First-principles data

We ran HSE06 on r²SCAN+rVV10 geometries on a free-standing (110) film of 6 cation layers cut from tetragonal (P42/nmc) Hf0.5Zr0.5O2 (indexed on a 3.6 × 3.6 × 5.2 Å cell, Hf and Zr in alternate planes, with 1 HF taken up on each face per 26 Å² cell) (remark: not checked against measurements; it may have no barrier to the lower form; sensitive to the arrangement of H; only metastable; the k-mesh can miss a band edge) and found that its ionisation energy (mean of both faces) is 8.50 eV, its electron affinity (mean of both faces) is 3.08 eV and its calculated band gap (counting any surface states) is 5.42 eV.

When Zn at an interstitial site (Zn_i) in monoclinic zirconia [P21/c] (lowest-energy structure on the migration pathway) is calculated with hybrid DFT (HSE06) (remark: a rival form or path lies close; not checked against measurements), the relaxation volume (charge +2, Fermi level at the valence band top) is 7.6 Å³ and the relaxation volume (charge +2, Fermi level at the conduction band bottom) is 6.5 Å³.